Simulation summary

Formula & Space group & System & Functional & Result \\
\hline
L12 Pt3Zn & Pm-3m & +3% uniaxial strain along [001] & MACE-MPA-0 (machine-learned potential) & energy relative to the unstrained cell 4.887 meV/atom; uniaxial stress, positive in tension 3.579 GPa \\
GaS & No. 166 & -3% axial strain along [1$\bar{1}$00] at fixed cross-section & PBE+D3(BJ) & energy relative to the unstrained cell 7.263 meV/atom; uniaxial stress, positive in tension -3.403 GPa \\
KSrCO3F & P-6m2 & +3% uniaxial strain along [0001] & LDA & energy relative to the unstrained cell 5.115 meV/atom; uniaxial stress, positive in tension 3.486 GPa \\
Zn2Hg2S3Se & Pmm2 & +1.6% uniaxial strain along [100] & Stillinger-Weber (force field) & energy relative to the unstrained cell 1.444 meV/atom; uniaxial stress, positive in tension 1.268 GPa \\
ScInN$_{2}$ & No. 166 & biaxially strained by +2% in the (0001) plane, cell otherwise fixed & r2SCAN & energy relative to the unstrained cell 14.51 meV/atom; mean in-plane stress, positive in tension 9.256 GPa \\
GaAlB2N4 & P3m1 & -4.5% biaxial strain in the (0001) plane, other dimensions held & PET-MAD-S 1.6 (machine-learned potential) & energy relative to the unstrained cell 73.86 meV/atom; mean in-plane stress, positive in tension -34.60 GPa \\
KBiZr$_{2}$O$_{6}$ & No. 25 & uniaxial [010] strain of +3.6% & PBE & energy relative to the unstrained cell 8.323 meV/atom; uniaxial stress, positive in tension 4.944 GPa \\
β-BeO & - & biaxially strained by +1% in the (001) plane & PBEsol+D3 & energy relative to the unstrained cell 1.549 meV/atom; mean in-plane stress, positive in tension 3.284 GPa \\
SnGe$_{2}$SiO$_{8}$ & No. 47 & +2% axial strain along [010] at fixed cross-section & MACE-MPA-0+D3(BJ) (machine-learned potential) & energy relative to the unstrained cell 5.659 meV/atom; uniaxial stress, positive in tension 8.946 GPa \\
Co$_{3}$Cu$_{2}$ & No. 71 & uniaxial [100] strain of -1.6% & MEAM (force field) & energy relative to the unstrained cell 1.736 meV/atom; uniaxial stress, positive in tension -3.087 GPa \\
Li$_{2}$TaNbO$_{6}$ & No. 5 & uniaxial [001] strain of -1% & SevenNet-l3i5 (machine-learned potential) & energy relative to the unstrained cell 0.358 meV/atom; uniaxial stress, positive in tension -0.911 GPa \\
InGa$_{7}$Se$_{8}$ & No. 156 & applied [1$\bar{1}$00]–[0001] shear of +3.6% & PET-OMAD-S+D3(BJ) (machine-learned potential) & energy relative to the unstrained cell 1.312 meV/atom; shear stress 0.465 GPa \\